Computed values

rock-salt TiN (Fm-3m), +3% uniaxial strain along [001], other dimensions held by GFN1-xTB (tight binding) -> lowest zone-center optical phonon frequency (negative if imaginary) 214.8 cm^-1